We ran ωB97M-V/SMD//B3LYP-D4 with no outer waters on the aqueous conversion of [Y(OH)2(H2O)5]⁺ (capped octahedral, singlet) to [Y(OH)2(H2O)4]⁺ (octahedral, singlet) (atom balance closed with H2O(liq)) (remark: not checked against measurements) and found that its standard-state Gibbs free energy change (25 °C) is 2.5 kJ/mol.

When a free pair of neutral technetium and antimony atoms (lowest state found, impact parameter b = 0, vs. Ecm) is calculated with scalar-relativistic ωB97M-V (remark: not checked against measurements), the closest-approach distance at 1000 eV is 0.706 angstrom and the closest-approach distance at 3000 eV is 0.507 angstrom.

When an isolated pair of neutral In and Sn atoms (lowest electronic state found) is calculated with scalar-relativistic r²SCAN, the ε_HOMO(R = 1.4 Å) is -5.48 eV, the ε_HOMO(R = 1.5 Å) is -5.28 eV, the ε_HOMO(R = 1.6 Å) is -5.11 eV, the ε_HOMO(R = 1.8 Å) is -4.83 eV, the ε_HOMO(R = 2 Å) is -4.57 eV and the ε_HOMO(R = 2.2 Å) is -4.42 eV.

When an In atom (bonded to 6 O; 3.67 Å from the defect) at an O vacancy (charge +2; the missing O was bonded to 1 In and 2 Ga; nearest metals Ga at 2.2 Å, In at 2.5 Å, Ga at 2.7 Å, Ga at 3.2 Å and In at 3.7 Å) in a-InGaZnO4 obtained at a quenching rate of 3 K ps⁻¹ is calculated with r2SCAN meta-GGA (remark: not checked against measurements; a learned potential made the glass; includes a lasting rearrangement of the glass; without the cell's charged background, about 0.2 eV higher per unit of positive charge; with the core hole its sign may differ), the initial-state ΔBE(In 1s) vs. the In mean in the defect-free film is 0.09 eV and the change in the atom's initial-state In 1s binding energy on introducing the defect is -0.05 eV.

We ran r²SCAN+rVV10 on an inhibitor layer of N,N-dimethylaniline (bound by PhNMe2 → C8H10N* + ½ H2) on clean Cu(111) (simulation cell cross-section 1.48 nm²) (remark: this method missed its lab check on layers' densities and losses; the full layer is unfavourable at 200 °C and 100 Pa; this layer may not form) and found that its saturation coverage θ_sat (filled until no sites remain or further molecules gain over 0.5 eV less than the first) is 2.0 molecules per nm².

When calcium-doped ZrO2, antipolar orthorhombic phase (Pbca), 3.12% of cation sites doped, 1.56% of oxygen sites vacant as compensation (0% biaxial strain relative to the polar phase's (111) plane, lowest-energy orientation for this phase, one Zr31CaO63 SQS cell) is calculated with DFT-LDA (remark: not checked against measurements), the energy difference from the polar Pca2_1 film, E − E_film(Pca2_1) is -10.3 meV per formula unit.

When [SnF2(OH)2(H2O)2] dissolved in water (singlet state, octahedral geometry) is calculated with B3LYP-D4/C-PCM with 12 explicit outer waters, the mean Sn–F bond distance is 2.030 angstrom, the ⟨r(Sn–OOH)⟩ is 2.024 angstrom, the mean Sn–O(aqua) distance is 2.151 angstrom, the total number of HBs donated to the outer solvating waters is 6 and the number of solute–outer water hydrogen bonds with the solute as acceptor is 5.

When the loss of I⁻ from RuI(CO)3 on gas-phase electron attachment to leave neutral Ru(CO)3 is calculated with CCSD(T)//ωB97X-D3(BJ) (remark: not checked against measurements), the minimum energy thermochemically required for the reaction at 0 K is -0.53 eV.

We ran HSE06 hybrid DFT on Hf_i in Si (charge +1, spin 3/2, about Td symmetry, nucleus: Si with 4 Si at 2.32 to 2.46 Å and 1 Hf at 2.52 Å, 2.52 Å from the atom with the most spin, mean of 4 alike) (remark: the isotropic part lacks core polarization) and found that its ²⁹Si isotropic hf coupling (Axx + Ayy + Azz)/3 is -6.93 MHz and its anisotropic HF interaction constant b for ²⁹Si (defined by A∥ = a + 2b) is -0.94 MHz.

When an isolated pair of neutral In and Xe atoms (lowest electronic state found, relative to the separate atoms) is calculated with scalar-relativistic Hartree-Fock (remark: not checked against measurements), the potential energy of interaction with the atoms 0.35 Å apart is 9614.4 eV, the potential energy of interaction with the atoms 0.4 Å apart is 6731.3 eV, the potential energy of interaction with the atoms 0.45 Å apart is 4886.8 eV, the potential energy of interaction with the atoms 0.5 Å apart is 3625.2 eV, the potential energy of interaction with the atoms 0.6 Å apart is 2056.0 eV and the potential energy of interaction with the atoms 0.7 Å apart is 1214.7 eV.

When nitrogen incorporated in place of oxygen in an amorphous In-Zn-O network (In-to-Zn ratio of 1 to 2) (4-fold O site, pre-defect In–O distances 2.11/2.13/2.26/2.32 Å) is calculated with r2SCAN meta-GGA (remark: a learned potential made the glass; not checked against measurements, and a related check on crystals missed; a single hole may be bound too weakly; one site in one model; includes a lasting rearrangement of the glass), the effective electron–electron correlation energy U is -0.63 eV.

We ran transition-state theory on RPBE-D3(0) on r²SCAN+rVV10 geometries on one CH4 molecule on free-standing graphene with a six-atom hole (one ring) whose 6 rim atoms are replaced by N (remark: not checked against measurements; the molecule can also react with the sheet; rough, by a factor of ten or more; no tunnelling) and found that its log10 of the crossing frequency in s⁻¹ through a single pore from the gas at 1 bar, 25 °C is -19.8 and its log10 of the crossing frequency in s⁻¹ through a single pore from the gas at 1 bar, 400 °C is -5.5.

When the reaction N-H* + Ru(tmm)(CO)3 → N-Ru(CO)3(tmm·H)* (Ru(tmm)(CO)3 = tricarbonyl(trimethylenemethane)ruthenium) at a full inhibitor layer of trichloro(propyl)silane (bound by Si(nPr)Cl3 + H* → SiC3H7Cl2* + HCl; 2.6 per nm²), less one molecule per cell, on amorphous Si3N4, surface groups: 4.3 NH2/nm² + 4.3 NH/nm² (1.16 nm² supercell, gas pressure 10 Pa) is calculated with transition-state theory on HSE06-D3(BJ)//r²SCAN+rVV10 (remark: not checked against measurements; from a constrained structure, not a true saddle; its edge-sharing tetrahedra may be unusually reactive; one patch of a glass that a learned potential made; the product can fall back, so it assumes a further step that takes 1 s; the slab has a lower form; the true top may be higher; with estimated vibrations), the log10 of the site-normalized net reaction rate in s⁻¹ at 150 °C, with competing channels neglected is -22.8, the log10 of the site-normalized net reaction rate in s⁻¹ at 250 °C, with competing channels neglected is -21.0 and the log10 of the site-normalized net reaction rate in s⁻¹ at 350 °C, with competing channels neglected is -19.8.

When the elementary step CH3NC(CH3)NC* + O* → CH2NC(CH3)NC* + OH* on Ir(111) is calculated with rev-vdW-DF2 (remark: this method missed its lab check), the Ea relative to separately adsorbed reactants is 1.18 eV.

We ran RPBE//rev-vdW-DF2 on the reaction NH2N* → NHN* + H* on Mo(321) and found that its activation energy from the adsorbed reactant is 1.25 eV.

We ran RPBE on a cluster of 3 Ni atoms on the bare NiAl(110) surface (prior to any reaction with the substrate) (remark: the same calculation in r2SCAN+rVV10 missed its lab check) and found that its energy of the heaped or upright form less the flat-lying form is 1.68 eV.

We ran LAK + defect scattering theory on Nb_Si in hexagonal NbSi2 (P6222, hexagonal) (remark: not checked against measurements) and found that its average residual resistivity per at.% over crystal directions, dilute limit is 55.3 μΩ cm per at.%.

When C on N's site in BN (F-43m) (charge 0, spin 1/2, about C3v symmetry, nucleus: B with 3 N at 1.53 to 1.54 Å and 1 C at 1.74 Å, 1.74 Å from the atom with the most spin) is calculated with DD-PBE0 on HSE06 geometries, the a_iso(¹¹B) is 29.9 MHz, the axial part b of the boron-11 hyperfine tensor (where A∥ = a + 2b) is 17.5 MHz, the CQ(¹¹B) is 1.23 MHz and the Voronoi atomic spin population ρ is 0.160 electrons.

We ran RPBE on r²SCAN+rVV10 geometries on In on free-standing graphene with a 21.8° tilt GB (5-7 defects) (remark: not checked against measurements) and found that its Eb for penetration through the sheet, from the landing site is 8.63 eV.

When the gas-phase ion-pair formation e⁻ + TaH2Cl2 → TaH2Cl⁺ + Cl⁻ + e⁻ is calculated with PBE0-D3(BJ)//ωB97X-D3(BJ) (remark: not checked against measurements), the minimum energy thermochemically required for the reaction at 0 K is 9.23 eV.

When the aqueous cleavage of the Si-C bond of SiF-CH2 at a corner of the cage Si4(CH2)6, whose other corners bear H (a cluster model of SiC) by OH⁻ (3 extra explicit H2O, [etchant] = 1 M, associative pathway) is calculated with LC-ωPBE-D3(BJ)/SMD//B3LYP-D4 (remark: this method missed its lab check), the effective activation Gibbs energy at 25 °C (maximum rise above the lowest preceding minimum, reactants included) is 136.7 kJ/mol and the log10 of the per-bond transition state theory rate in s⁻¹ at 25 °C in 1 M etchant is -11.2.

When gaseous CoBr (name: cobalt monobromide) is calculated with ωB97M-V without VV10//ωB97X-D3(BJ) (remark: not checked against measurements), the mean static electronic polarizability volume α′ is 8.10 Å^3.

When enargite-type Cu3SbS4 (structure relaxed with r2SCAN, axes chosen so that a > b > c) is calculated with r2SCAN meta-GGA (remark: its Fermi surface is small, so slight doping could change this greatly; it has a gap, or nearly one, in some functional, so may be no metal), the G/A (ballistic) across (111) is 0.00497 ×10¹⁵ S/m².

We ran rev-vdW-DF2 on the reaction AlCl* + H* → Al* + HCl* on W(110) (remark: this method missed its lab check) and found that its Ea relative to separately adsorbed reactants is 2.27 eV.